First-principles data

3R-copper indium oxide, bands: hse06, direction: fastest, kelvin: 300, field: 100, length: 50 by ensemble Monte Carlo (on r²SCAN's valleys corrected by HSE06) => drift velocity of electrons in an electric field of 100 kV/cm 1.00 10⁷ cm/s, electron ⟨E⟩ at 100 kV/cm 0.062 eV, mean electron velocity over the first 50 nm of travel (E = 100 kV/cm) 0.94 10⁷ cm/s, μe along the field (Monte Carlo) 190 cm² V⁻¹ s⁻¹